[r2SCAN+rVV10] ordered Sr0.75Ca0.25S in P4/mmm: bulk over shear modulus = 1.49, longitudinal sound speed = 5.57 km/s, transverse sound speed = 3.31 km/s, mean sound speed = 3.67 km/s, Debye temperature = 368 K, minimum lattice thermal conductivity = 0.77 W/(m K)
[hybrid DFT (HSE06)] Fe2(C2O4)(HPO4)2·4H2O in P21/c: calculated band gap = 4.04 eV
[r2SCAN+rVV10] NaLaS2 in R-3m: energy of formation = -2.13 eV/atom
[DFT (r2SCAN)] BaMgIr in P4/nmm: volume = 25.3 Å³/atom